Simulation summary

The reaction C-H* + RuO4 → C-(RuO4·H)* at a full inhibitor layer of HCOOH (bound by HCOOH + OH* → CHO2* + H2O; 1.4 per nm²), less one molecule per cell, on methylated amorphous SiO2 with 2.8 Si-CH3/nm² and 1.4 OH/nm² (model of SiOCH) (1.45 nm² slab cell, gas phase at 10 Pa) was studied in transition-state theory on r2SCAN+rVV10 (remark: not checked against measurements; one patch of a glass that a learned potential made; the product can fall back, so it assumes a further step that takes 1 s; the slab may have a lower form; with estimated vibrations), where its log10 of the net rate per site in s⁻¹, ignoring competing reactions (150 °C) equals -8.9, its log10 of the net rate per site in s⁻¹, ignoring competing reactions (250 °C) equals -7.2 and its log10 of the net rate per site in s⁻¹, ignoring competing reactions (350 °C) equals -6.7.